Simulation summary

Within HSE06, Te vacancy (V_Te) in an unsupported 2H-MoTe$_{2}$ monolayer (remark: the carrier is lower when delocalised; such values missed their lab check) is found to have a (0/+1) donor level above the valence band of -0.24 eV, a (0/+1) donor level below the conduction band of 1.81 eV and a (+1/0) charge transition level relative to the vacuum level of -5.46 eV.

Within HSE06, interstitial oxygen in amorphous indium gallium zinc oxide (In:Ga:Zn = 1:2:1) (site-averaged value) (remark: a learned potential made the glass; not checked against measurements, and a related check on crystals missed) is found to have a (-2/0) transition level above the valence band of 1.60 eV.

Within HSE06, O on As's site in free-standing monolayer arsenene (buckled honeycomb) (remark: a charge is only barely stable; such values missed their lab check) is found to have a (0/+1) donor level above the valence band of 0.06 eV, a (0/+1) donor level below the conduction band of 2.22 eV and a (+1/0) charge transition level relative to the vacuum level of -5.80 eV.

B on C's site next to O on C's site in 4H-SiC (space group P63mc) (in its lowest form at each charge) was studied in r2SCAN (remark: not checked against measurements), where its (0/+1) donor level above the valence band equals 1.96 eV, its pressure coefficient of the (+1/0) charge transition level with respect to the valence band edge equals 15 meV/GPa and its d(E$_{C}$ − E$_{T}$)/dp, +1/0 level equals -13 meV/GPa.